Calculated properties

- Pd$_{2}$CaP$_{2}$ in I4/mmm, lattice fixed to that of SrPd$_{2}$P$_{2}$: DFT-LDA calculated band gap 0.00 eV [lab value: unstrained Pd2CaP2 (ThCr2Si2 type, I4/mmm): band gap = 0 eV (a metal, no gap)]
- NbAlC in R3m: AM05 calculated band gap 0.00 eV